When L12 SnNi₃ (+3% (001) biaxial strain) is calculated with DFT (PBEsol) (remark: without LO-TO splitting), the highest-frequency Γ mode without LO–TO splitting is 255 1/cm.
We ran DFT-LDA on CuCrTe₄ (space group P2/m) (+3% (100) biaxial strain) and found that its magnetic moment per atom is 0.45 μ_B/atom.
When HfSn₂GeN₄ (space group Cm) is calculated with PET-MAD-S 1.6 (machine-learned potential), the lowest optical phonon frequency at Γ (imaginary shown as negative) is 81.30 1/cm.
When Sn₃Mo₂Si (space group Fmm2) is calculated with HSEsol, the mean atomic volume is 18.7 Å3/atom.
When In₃PtLa (space group I4mm) is calculated with HISS, the bulk modulus B is 80 GPa.
We ran DFT (PBEsol) on Pt₃Rh₆Mo₂Cr (space group C2/m) and found that its bulk modulus B is 286 GPa.
We ran PBEsol+U on GdRu2 (space group Fd-3m) (remark: not the ground state) and found that its density of states N(E) averaged over approximately E_F ± 0.2 eV is 1.228 states/eV per atom and its maximum local spin moment is 6.910 Bohr magnetons.
When Ga₂CuAsSe₂ (space group I-4m2) is calculated with PET-MAD-S 1.6 (machine-learned potential), the mean atomic volume is 22.3 Å3/atom.
We ran HSE06 hybrid DFT on PdV₂N (space group R-3m) and found that its density of states N(E) averaged over approximately E_F ± 0.2 eV is 0.605 states/eV per atom and its average Fermi velocity is 4.594 10⁵ m/s.
We ran r2SCAN meta-GGA on GaAl₅ (space group C2) and found that its density of states N(E) averaged over approximately E_F ± 0.4 eV is 0.198 states/eV per atom and its maximum zone-centre phonon frequency ω_max of the modelled cell is 429.0 1/cm.
When Ba₂Br₅ (space group Ibam) (-2.25% (001) biaxial strain) is calculated with DFT (PBEsol) (remark: without LO-TO splitting), the highest-frequency Γ mode without LO–TO splitting is 151 1/cm.
When Cu₃NiMg₂ (space group R-3m) (at the lattice parameters of Mg₂IrCu₃) is calculated with DFT (PBEsol) (remark: doubtful: two programs disagree under PBEsol), the (ρλ)_c is 26.32 10⁻¹⁶ Ω m².